Simulation summary

monoclinic YAu6Al (C2/m) / r2SCAN / heat of formation -0.5 eV atom⁻¹
Zn5SSe3Te (R3m), (11-20) surface, 8.0 Å film / GAM / electron affinity χ 3.6 eV
monoclinic Sr3Cu4Al2(110) surface (C2/m), 12.0-Å-thick slab / optB88-vdW / DOS near EF (about ±0.2 eV) 0.653 states/eV per atom
tetragonal LaAu2Ag2(100) surface (I4/mmm), 8.0-Å-thick slab / HSE06 (remark: doubtful) / DOS near EF (about ±0.2 eV) 0.352 states/eV per atom